DFT results

tialite (dialuminium titanium pentaoxide) / evGW0@PBEsol / calculated widest gap near the Fermi level 6.377 eV / calculated gap between filled and empty levels 6.377 eV
tetragonal Cs2AgInCl6 (caesium silver indium chloride) (I4/mmm), S dopant on a Cl site, site fraction 1/18 / HSE06 / calculated widest gap near the Fermi level 1.545 eV / calculated gap between filled and empty levels 0.000 eV / net spin moment of the cell 1 μB / largest spin moment on one atom 0.713 μB
AlBrI2 (Cm), neutral Al interstitial, 36-atom cell / HSE06+D3(BJ) / calculated widest gap near the Fermi level 1.458 eV / calculated gap between filled and empty levels 0.838 eV / net spin moment of the cell 1 μB / largest spin moment on one atom 0.117 μB
monoclinic CaTe3O8 (C2/c), P dopant on an O site (site 2 of 4), site fraction 1/16 / HSE06 / calculated widest gap near the Fermi level 1.567 eV / calculated gap between filled and empty levels 1.567 eV / net spin moment of the cell 1 μB / largest spin moment on one atom 0.171 μB
Ge2AlTaO6, Bi dopant on a Ge site in a sheet, site fraction 1/6 / TASK / calculated widest gap near the Fermi level 2.632 eV / calculated gap between filled and empty levels 1.001 eV
rhombohedral Ga4In3PAs6 (R3m) / PBE0 / calculated widest gap near the Fermi level 1.220 eV / calculated gap between filled and empty levels 1.220 eV
orthorhombic CaCl2 (calcium dichloride) (Pbcn), Na dopant on a Ca site, site fraction 1/8 / LDA / calculated widest gap near the Fermi level 5.296 eV / calculated gap between filled and empty levels 0.000 eV [observed: undoped CaCl2 (Pnnm): band gap = 10.5 eV (single crystal, XPS and quantum yield)]
SnHfS4, nanosheet / HSE06 / calculated widest gap near the Fermi level 1.964 eV / calculated gap between filled and empty levels 1.964 eV
triclinic ordered Ge0.125Si0.875 (P1), Sb dopant on a Si site (site 6 of 14), site fraction 1/28 / r2SCAN / calculated widest gap near the Fermi level 0.658 eV / calculated gap between filled and empty levels 0.000 eV
orthorhombic Ga2SnO4 (Ama2), Cl dopant on an O site (site 1 of 3), site fraction 1/24 / r2SCAN+rVV10 / calculated widest gap near the Fermi level 3.023 eV / calculated gap between filled and empty levels 0.000 eV
tetragonal In5CuS4Se4 (P-42m), Sb dopant on a Se site, site fraction 1/8 / optB88-vdW / calculated widest gap near the Fermi level 0.249 eV / calculated gap between filled and empty levels 0.000 eV [observed: In5CuS4Se4 (phase not stated): band gap = 1.3 eV (film, spray-pyrolysed)]
tetragonal Al5NP4 (I-4) / PBEsol / calculated widest gap near the Fermi level 1.359 eV / calculated gap between filled and empty levels 1.359 eV
wolframite-type gallium orthoniobate, vanadium dopant on a Nb site, site fraction 1/8 / HISS / calculated widest gap near the Fermi level 4.926 eV / calculated gap between filled and empty levels 4.926 eV
orthorhombic ordered Sc0.4Al0.6N (Imm2) / M08-HX / calculated widest gap near the Fermi level 6.236 eV / calculated gap between filled and empty levels 6.236 eV
Ga8Te3SeS4 (P1), neutral S-on-Te antisite (site 3 of 3), 32-atom cell / HSE06+D3(BJ) / calculated widest gap near the Fermi level 1.364 eV / calculated gap between filled and empty levels 1.364 eV
orthorhombic Li3ClI2 (Imm2), neutral vacancy on the I sublattice, calculated in a cell of 30 atoms / r2SCAN / calculated widest gap near the Fermi level 2.889 eV / calculated gap between filled and empty levels 0.952 eV
monoclinic CaK3HP2O8 (C2/m), Si dopant on a P site, site fraction 1/8 / mBEEF / calculated widest gap near the Fermi level 5.825 eV / calculated gap between filled and empty levels 0.050 eV
monoclinic ordered Cd0.875Hg0.125Se0.875Te0.125 (Cm) / HSE06 / calculated widest gap near the Fermi level 1.004 eV / calculated gap between filled and empty levels 1.004 eV
Cu2CdSiS4 (Pmn21), Pd substituting for Cd, 1 in 4 / HSE06 / calculated widest gap near the Fermi level 1.576 eV / calculated gap between filled and empty levels 0.536 eV [observed: undoped Cu2CdSiS4 (orthorhombic, Pmn21): band gap = 2.45 eV]
monoclinic ordered Mg0.375Zn0.625Se0.5Te0.5 (Pm), Cd dopant on a Zn site (site 1 of 5), site fraction 1/10 / RS-DDH+SOC / calculated widest gap near the Fermi level 1.991 eV / calculated gap between filled and empty levels 1.991 eV
monoclinic AlNbO4 (aluminum orthoniobate) (P2/c), Zn dopant on an Al site, site fraction 1/8 / r2SCAN / calculated widest gap near the Fermi level 3.666 eV / calculated gap between filled and empty levels 0.000 eV
2H-CuYO2 (P63/mmc), Na dopant on a Cu site, site fraction 1/8 / PBEsol / calculated widest gap near the Fermi level 2.546 eV / calculated gap between filled and empty levels 2.546 eV [observed: undoped CuYO2 (phase not stated): optical gap = 3.5 eV]
corundum-type diindium trioxide (R-3c), Rh dopant on an In site, site fraction 1/12 / M05-2X (remark: doubtful) / calculated widest gap near the Fermi level 5.828 eV [observed: undoped In2O3 (corundum (α), R-3c): optical gap = 3.7 eV]
monoclinic ordered Mg0.25Cd0.5Zn0.25O (Cm), N dopant on an O site (site 6 of 8), with 6.25% nitrogen / HSE06 / calculated widest gap near the Fermi level 1.778 eV / calculated gap between filled and empty levels 1.778 eV / net spin moment of the cell 1 μB / largest spin moment on one atom 0.679 μB